Calculated properties

amorphous SiO2 with 4.1 OH per nm², reaction O-H* + HfCp(NMe2)3 → O-Hf(C5H5)(NMe2)2* + HNMe2 (HfCp(NMe2)3 = (cyclopentadienyl)tris(dimethylamido)hafnium) at a full inhibitor layer of butanoic acid (bound by nPrCOOH + OH* → C4H7O2* + H2O; 3.4 per nm²), 1.45 nm² cell | r2SCAN+rVV10 (remark: not checked against measurements; one patch of a glass that a learned potential made; the separated products may be too high; the slab has a lower form) | reaction energy between isolated reactants and isolated products: 0.02 eV
surface reaction C5H5* + O* → cyclo[CCHCHCHCH]* + OH* over Ru(0001) | rev-vdW-DF2 (remark: not checked against measurements) | ΔE of reaction with adsorbates at infinite separation: 1.05 eV
otherwise H-covered Si(110), reaction F* + H* → HF(g) (recombinative desorption) at two bonded surface atoms (Si-F and Si-H), 1.25 nm² cell | HSE06-D3(BJ)//r2SCAN+rVV10 with a CCSD(T) cluster correction (remark: not checked against measurements) | reaction energy ΔE$_{r}$ to the isolated products: 3.19 eV | pre-desorption reaction energy (to adsorbed products): 3.03 eV | energy needed to release the adsorbed product into the gas phase: 0.16 eV
AlH$_{3}$Cl(ads) → AlH$_{3}$(ads) + Cl(ads) on Al$_{3}$Sc(111) with mixed Al/Sc termination | r2SCAN+rVV10//rev-vdW-DF2 (remark: this method puts whole depositions too far uphill) | ΔE of reaction with adsorbates at infinite separation: -0.45 eV